DFT results

NpPO4F [P21/c, monoclinic] / r²SCAN / valence-band hole effective mass at an angle of 2° to a: 21 m_0 / m* of holes at 2° from the normal to (001): 27 m_0 / effective hole mass parallel to b: 48 m_0
HfTiCoIr [F-43m] / r²SCAN / G-modulus: 77.5 GPa / Young's modulus: 205 GPa / Poisson ratio: 0.32 / volumetric mass density: 12.7 g/cm³ / bulk modulus under hydrostatic loading: 191 GPa / universal anisotropy index A^U: 0.03